Computed values

According to r2SCAN+U, buetschliite-type K₂Mn(SeO₃)₂ (T = 300 K) has a lattice thermal conductivity κ_L of an individual 100 nm crystallite along the a axis of 1.6 W/(m K), an intragrain lattice thermal conductivity along b for a grain size of 100 nm of 1.6 W/(m K) and a single-grain lattice thermal conductivity κ_l (c axis, 100 nm grain) of 0.81 W/(m K).
At the r2SCAN level, ZnV2O6 [P-1] (at 600 K) shows a lattice thermal conductivity κ_L of an individual 100 nm crystallite along the a axis of 1.9 W/(m K), an intragrain lattice thermal conductivity along b for a grain size of 100 nm of 1.9 W/(m K) and a single-grain lattice thermal conductivity κ_l (c axis, 100 nm grain) of 2.1 W/(m K).